AlCo$_5$ [P-62m] | PBEsol+SOC | magnetic moment: 1.1 μ_B/atom